Simulation summary

r²SCAN+rVV10 predicts that initially clean Cu(100) after adsorption of 11.8 F atoms per nm² (cell area 1.01 nm²) (remark: a rebuilt layer, which a real surface needn't reach; from a provisional projection) has a mean ICOHP of the intact back bonds to Cu before the modification (lifted surface Cu bonded to 4 F of the added atoms) of -1.09 eV and a mean ICOHP of the intact back bonds to Cu after the modification (lifted surface Cu bonded to 4 F of the added atoms) of -0.11 eV. r²SCAN+rVV10 predicts that the ligand transfer F* + SiHCl(CH3)2 → H* + SiFCl(CH3)2, which hands H to a top La atom (originally bonded to 9 F) on (0001) surface of LaF<sub>3</sub> (cell area 1.33 nm²) has a zero-point correction to the adsorption energy before reaction of 0.04 eV and a zero-point correction to the reaction energy (from the separated reactants to the separated products) of -0.04 eV. rev-vdW-DF2 predicts that the loss of one Cl atom from adsorbed MoCl<sub>5</sub> to the Mo(321) surface, leaving MoCl<sub>4</sub>* and Cl*, at an aluminum precoverage of 5.4 atoms per nm² (A = 1.11 nm²) has a Mo-Cl distance in the transition state (breaking bond) of 2.87 Å, a magnitude of the transition state's imaginary frequency (rigid slab) of 43 cm-1, a net Bader charge on the adsorbate in the transition state of -2.13 e and a zero-point correction to the forward barrier of 0.00 eV. HISS gives substitutional gallium on the aluminum site next to a nitrogen vacancy in wurtzite AlN (M<sub>tot</sub> = 0 μ_B at q = -1, M<sub>tot</sub> = 1 μ_B at q = -2, metastable state at q = -1) (remark: a lower electronic state was found; such values missed their lab check) a relaxation energy (charge -1, from the geometry of charge -2) of 0.90 eV, a Huang Rhys factor (charge -1, from the geometry of charge -2) of 25, an effective phonon energy (charge -1, along the -1/-2 configuration coordinate) of 30 meV, a relaxation energy (charge -2, from the geometry of charge -1) of 1.00 eV, a Huang Rhys factor (charge -2, from the geometry of charge -1) of 24 and an effective phonon energy (charge -2, along the -1/-2 configuration coordinate) of 36 meV.